Simulation summary

With B3LYP-D4/C-PCM, we obtain for the first intermediate in the aqueous cleavage of the Si-As bond of SiH2(OH)-AsH2 (a cluster model of arsenic-doped silicon) by F⁻ (3 further explicit waters, etchant at 1 mol/L, associative path; at this point: adduct) a silicon–arsenic separation along the bond to the leaving group of 2.560 Å, a Si–F distance to the incoming group of 1.762 Å and an angle between the newly formed bond and the leaving-group bond of 178 degrees.
Calculations on the second intermediate in the aqueous oxidation of the Si-As bond of Si(OH)3-AsH2 (a cluster model of arsenic-doped silicon) by peracetic acid (3 further explicit waters, etchant at 1 mol/L, multistep oxidation; at this point: adduct after the oxidant has split) with B3LYP-D4/C-PCM yield a silicon–arsenic separation along the bond to the leaving group of 2.538 Å.
With B3LYP-D4/C-PCM, we obtain for the first intermediate in the aqueous cleavage of the Si-As bond of Si(OH)3-AsH2 (a cluster model of arsenic-doped silicon) by HF2⁻ (3 further explicit waters, etchant at 1 mol/L, associative path; at this point: adduct) a silicon–arsenic separation along the bond to the leaving group of 2.403 Å, a Si–F distance to the incoming group of 1.766 Å and an angle between the newly formed bond and the leaving-group bond of 87 degrees.